Calculated properties

compound, space group, system, functional, density of electronic states g(E) within roughly 0.4 eV on either side of the Fermi level [states/eV per atom]
Pd3S4, Fd-3m, -, rMS-RPBEl, 0.407
Ba2Al, I4/mmm, "neutral barium interstitial, supercell size: 27 atoms", DFT-PBEsol, 0.940